1. MgRu₂Sn [Fm-3m, No. 225]: DFT-r2SCAN (remark: the magnetic order is undecided) net magnetization 0.1 Bohr magnetons per atom
2. Sr2InTaO6 [C2]: DFT-r2SCAN bulk elastic modulus 156 GPa
3. Sr₂TiRuO₆ [I4/m, No. 87]: r2SCAN+U crystallographic density D_x 5.81 g cm⁻³, decomposition energy (negative if stable) -6 meV per atom, N(E_F) 0.21 per eV per atom
4. PaIrIn [P-62m, No. 189]: DFT-r2SCAN volume per atom 21 Å³/atom
5. TmMn6GaGe5 [Cm]: DFT-r2SCAN formation enthalpy -0.3 eV atom⁻¹
6. Sc₄(SO₃)(SO₄)₅ [P1, No. 1]: DFT-r2SCAN calculated E_g 4.2 eV
7. VMoBe₄ [F-43m, No. 216]: DFT-r2SCAN crystallographic density D_x 5.06 g cm⁻³, decomposition energy (negative if stable) -4 meV per atom, cohesive energy 4.54 eV atom⁻¹, N(E_F) 0.65 per eV per atom
8. BaCdOS [Cmcm, No. 63]: DFT-r2SCAN crystallographic density D_x 5.68 g cm⁻³, cohesive energy 4.06 eV atom⁻¹
9. BaCaThO4 [Pmc21]: DFT-r2SCAN formation enthalpy -3.4 eV atom⁻¹
10. Cu₂IO₆ [C2/c, No. 15]: r2SCAN+rVV10 formation enthalpy -0.4 eV atom⁻¹
11. TbB3O6 [Ibam]: DFT-PBE bulk elastic modulus 143 GPa
12. Mn2CrO6 [C2/m]: r2SCAN+rVV10 calculated E_g 0.0 eV
13. CuAuBr4 [P31m]: DFT-HSE06 calculated E_g 1.3 eV
14. SrAlSiN₃ [Cc, No. 9]: PBE0 PBE0 band gap 5.33 eV
15. SiOS [R-3, No. 148]: DFT-r2SCAN net magnetization 0.0 Bohr magnetons per atom
16. Ba₂HfSiO₆ [Fm-3m, No. 225]: DFT-HSE06 formation enthalpy -3.1 eV atom⁻¹
17. NH₄I₇ [R3m, No. 160], no spin: DFT-r2SCAN volume per atom 36 Å³/atom
18. CaLa₂ZrO₆ [Ibca, No. 73]: DFT-HSE06 calculated E_g 4.3 eV
19. Tl₂HgO₂ [C2/m, No. 12]: the learned potential PET-MAD, at its own relaxed structure and not DFT's MLIP-optimized volume 22.48 Å³/atom, formation energy (MLIP relaxation, no DFT) -0.659 eV atom⁻¹, distance to the convex hull for the structure optimised solely with a machine-learnt potential -39 meV per atom
20. Gd₂MnFeO₆ [P2₁/c, No. 14]: r2SCAN+U+rVV10 (remark: the magnetic order is undecided) net magnetization 0.0 Bohr magnetons per atom
21. LuCu₂ScS₄ [Pmc2₁, No. 26]: DFT-HSE06 calculated E_g 2.4 eV
22. LuAgSn [P6₃mc, No. 186]: DFT-r2SCAN volume per atom 23 Å³/atom
23. Th₂MnSi₂ [P4/mbm, No. 127]: DFT-r2SCAN net magnetization 0.0 Bohr magnetons per atom
24. CsAgS [Cmcm, No. 63]: r2SCAN+rVV10 formation enthalpy -0.8 eV atom⁻¹